Simulation summary

formula	system	theory	remark	NQCC C_Q for ¹⁷O [MHz]
a-InGaZnO4	O atom (bonded to 1 Ga and 3 Zn; to 1 In, 1 Ga and 3 Zn without the defect; 2.77 Å from the defect) at an O vacancy (charge +2; the missing O was bonded to 2 In, 1 Ga and 1 Zn; nearest metals Ga at 2.2 Å, Zn at 2.4 Å, In at 2.4 Å, In at 3.0 Å and Zn at 3.4 Å)	HSE06 on r2SCAN geometries	such values missed their lab check; a learned potential made the glass	2.47